{"formula": "slab of Si(111) whose top-layer atoms are each capped with one H", "case": "etch step (*Si)3SiH + Br(g) → (*Si)3Si• + HBr(g) (Br• taking H), simulation box with 1.15 nm² in-plane area", "xc": "r²SCAN+rVV10", "remark": "the saddle may be that of another motion", "zero-point correction to the activation barrier (from the start of the path) [eV]": 0.00}
{"formula": "InN (10-10) surface, otherwise clean", "case": "reaction C2H5* + H* → C2H6(g) (recombinative desorption) at two bonded surface atoms (In-C2H5 and N-H), slab model with a 1.61 nm² lateral cell", "xc": "r²SCAN+rVV10", "ΔE_ZPE of activation [eV]": -0.15, "change in zero-point energy on reaction to the separated products [eV]": -0.03}
{"formula": "hydroxylated (101) surface of α-cristobalite SiO2, 4.9 OH nm⁻², all single silanols", "case": "reaction O-Ta(NMe2)4* + O3 → O-Ta(NMe2)3(NMeCH2-OOOH)* (oxidant's insertion; following O-H* + Ta(NMe2)5 → O-Ta(NMe2)4* + HNMe2; the grafted Ta is bonded to one O of the surface), slab model with a 1.63 nm² lateral cell", "xc": "r²SCAN+rVV10", "remark": "an electron probably moves on adsorption; the surface has already gained unpaired spins", "zero-point energy correction to the activation energy from the adsorbed state [eV]": -0.02, "zero-point vibrational contribution to ΔE_ads in the pre-reaction state [eV]": 0.03}
{"formula": "bare wurtzite ZnO(10-10)", "case": "etch step NF3(g) → F (on 1 Zn) + F (on 2 Zn) + NF (on 1 O), with the surface's Zn-O formed, and Zn-O parted (NF3 breaking its N-F bond), 1.34 nm² cell", "xc": "r²SCAN+rVV10", "ZPE correction to the activation energy from the adsorbed state [eV]": -0.05, "zero-point vibrational energy (ZPVE) contribution to the transition state energy relative to isolated reactants [eV]": -0.01, "vibrational zero-point correction to ΔE_ads of the unreacted molecule [eV]": 0.03, "zero-point energy correction to the reaction energy relative to the separated reactants [eV]": -0.02}
{"formula": "RuAl(110) with 1.0 Cl per nm² on its terrace", "case": "etch step *RuCl2 + *Cl → RuCl3(g) (the Ru is an adatom, and takes Cl from the terrace), 1.00 nm² cell", "xc": "r²SCAN+rVV10", "remark": "its electronic state is in doubt; r2SCAN+rVV10's magnetism here may be an artefact", "ZPE correction to Ea [eV]": -0.02}
{"formula": "uncovered Ge(100)-p(2×2) with buckled surface dimers", "case": "reaction NH3 → NH2* + H* (dissociative adsorption), slab model with a 1.28 nm² lateral cell", "xc": "r²SCAN+rVV10", "zero-point energy correction to the activation energy from the adsorbed state [eV]": -0.20, "zero-point vibrational energy (ZPVE) correction to the TS energy, relative to the separated reactants [eV]": -0.07, "zero-point vibrational contribution to ΔE_ads in the pre-reaction state [eV]": 0.13, "ZPE correction to the reaction energy, separated reactants → product [eV]": -0.03}
{"formula": "clean InP(110)", "case": "etch step *InBr + Br2(g) → *InBr-Br + Br (on 1 P), where Br is shared with In (Br2 splitting its Br-Br bond; once the site has reacted with 1 Br2), periodic surface cell, 1.47 nm² in area", "xc": "r²SCAN+rVV10", "remark": "the saddle covers only a later part of the step", "ZPE correction to the activation energy (from the start of the reaction path) [eV]": -0.01, "ZPE correction to ETS (referenced to separated reactants) [eV]": 0.01}
{"formula": "hydroxylated ZrO2 (monoclinic) (-111), 4.5 bridging OH/nm^2", "case": "reaction O-H* + O-ZrBr3* → (O)2ZrBr2* + HBr (later ligand exchange; following O-H* + ZrBr4 → O-ZrBr3* + HBr; the grafted Zr is bonded to two O and one OH of the surface), slab model with a 1.33 nm² lateral cell", "xc": "r²SCAN+rVV10", "remark": "the saddle may be that of another motion", "zero-point vibrational energy correction to Ea, relative to an intermediate [eV]": -0.12}